crystal & symmetry & method & orientationally averaged effective hole mass (harmonic average) [m0] & Hill shear modulus [GPa] & VRH Young's modulus [GPa] & Γ-point frequency of the computational cell's topmost phonon branch [1/cm] & isotropic Poisson ratio (VRH) & polycrystalline longitudinal sound velocity [km s⁻¹] \\
\hline
Ga5SbAs2Se3 & Pmm2 & HISS & 0.225 & 30.19 & 75.67 & 291.3 & 0.253 & 4.188 \\